DFT results

AM05 predicts that LuPb2NbO6 [P4/mmm, tetragonal] (remark: doubtful) has an effective mass of electrons of 0.45 m_e.
DFT (LDA) gives InGa2N3 [I-4m2, tetragonal] an effective mass of electrons of 0.09 m_e.
mBJ predicts that MgTiO3 [P4mm, tetragonal] (remark: doubtful) has an effective mass of electrons of 1.33 m_e.
rev-vdW-DF2 gives CdZnTe2 [P3m1, trigonal] (-3% uniaxial strain along [11-20]) an effective mass of electrons of 0.05 m_e.
LAK gives InGa2B2N5 [I-4m2, tetragonal] an effective mass of electrons of 0.29 m_e.
DFT-PBE gives Al5InWO12 [P1, triclinic] an effective mass of electrons of 2.92 m_e.
GFN1-xTB (tight binding) predicts that rutile TiO2 [P4_2/mnm, tetragonal] (+1.5% shear strain between [100] and [001]) has an effective mass of electrons of 1.15 m_e. Experimentally, unstrained TiO2 (anatase, I41/amd) has an electron mass of 1 m_e (single crystal).
WC gives KNaH2Te2 [Pm] (+3.6% uniaxial strain along [010]) an effective mass of electrons of 0.30 m_e.
DFT (LDA) predicts that Li4TiO4 [Cmcm, orthorhombic] (+6.75% shear strain between [001] and [010]) (remark: doubtful) has an effective mass of electrons of 4.24 m_e.
SCAN predicts that Be2Zn2S3Se [P3m1, trigonal] has an effective mass of electrons of 0.39 m_e.
PBE+D3(BJ) predicts that Li2Nb4O11 [C2/m, monoclinic] (at 9 GPa) (remark: doubtful) has an effective mass of electrons of 1.13 m_e.
PBE+D3(BJ) gives GaAlS3 [Cm, monoclinic] (remark: doubtful) an effective mass of electrons of 0.59 m_e.
DFT-PBEsol gives Na3AlCSe [Ima2, orthorhombic] (-2% biaxial strain in the (001) plane) an effective mass of electrons of 0.17 m_e.
DFT-PBE predicts that Pb3CdSe4 [C2/m, monoclinic] (remark: doubtful) has an effective mass of electrons of 0.20 m_e.
DFT-PBEsol predicts that InScN2 [P-4m2, tetragonal] has an effective mass of electrons of 0.27 m_e.
DFT-PBEsol predicts that Sr2ZrHfO6 [Fm-3m, cubic] has an effective mass of electrons of 0.48 m_e.